At the r2SCAN+rVV10 level, CdRa₂O₂Cl₂ (space group C2/m) shows an energy separation between the two highest valence bands of 0.01 eV.